cubic tin telluride, Pt incorporated on the Sn sublattice, substitution level 1/16 by DFT (r2SCAN) => calculated HOMO-LUMO gap 0.000 eV
BiCrF$_{6}$ (R$\bar{3}$), neutral Bi vacancy defect, periodic cell with 32 atoms by DSH => calculated HOMO-LUMO gap 5.492 eV, net μ$_{spin}$ per cell 9 μ_B, largest on-site spin moment 2.919 μ_B
K$_{2}$SnZrSe$_{4}$ (P2/m), Hf incorporated on the Zr sublattice, substitution level 1/4 by r²SCAN+rVV10 => calculated HOMO-LUMO gap 0.069 eV
trigonal lithium niobate, Ru incorporated on the Li sublattice, doped with 25% ruthenium by hybrid DFT (HSE06) => calculated HOMO-LUMO gap 0.000 eV
SrBi$_{2}$ZrO$_{6}$ (R3), Ge incorporated on the Bi sublattice (site 2 of 2), substitution level 1/8 by DFT-PBEsol => calculated HOMO-LUMO gap 0.533 eV
Cu$_{2}$GeSeTe$_{2}$ (Cm), Pb incorporated on the Cu sublattice, substitution level 1/12 by r²SCAN+rVV10 => calculated HOMO-LUMO gap 0.000 eV
cubic calcium fluoride, Rh incorporated on the Ca sublattice, substitution level 1/8 by r²SCAN0 => calculated HOMO-LUMO gap 5.867 eV, net μ$_{spin}$ per cell 3 μ_B, largest on-site spin moment 2.420 μ_B
orthorhombic silver aluminate, Ru incorporated on the Ag sublattice, substitution level 1/8 by AM05 (remark: doubtful: the moment doesn't fit the electron count, so bands are partly filled on this k-mesh) => calculated HOMO-LUMO gap 0.000 eV
stannite Cu$_{2}$HgGeS$_{4}$, Pd incorporated on the Cu sublattice, substitution level 1/8 by r²SCAN+rVV10 => calculated HOMO-LUMO gap 0.000 eV
tetragonal gadolinium molybdate, Cl incorporated on the O sublattice (site 3 of 4), substitution level 1/24 by RS-DDH => calculated HOMO-LUMO gap 3.333 eV, net μ$_{spin}$ per cell 29 μ_B, largest on-site spin moment 6.935 μ_B
TeAs$_{2}$ (P$\bar{3}$m1) by DFT (LDA) => calculated HOMO-LUMO gap 0.000 eV
Sc3In2AlN6 (Pmm2), Ti substituting for Sc (site 2 of 3), 1 in 12 by hybrid DFT (HSE06) => calculated HOMO-LUMO gap 0.000 eV
In5GaSb6 (Pmm2), Sn substituting for Sb (site 3 of 4), 1 in 12 by DFT-PBEsol => calculated HOMO-LUMO gap 0.000 eV
GeSi7 (R3m), Al substituting for Si (site 12 of 14), 1 in 42 by DFT-PBEsol => calculated HOMO-LUMO gap 0.000 eV
CoTeI, 2D sheet by hybrid DFT (HSE06) => calculated HOMO-LUMO gap 0.000 eV
HgAsP (P3m1), Pb incorporated on the P sublattice, substitution level 1/9 by HSE06+D3(BJ) => calculated HOMO-LUMO gap 0.000 eV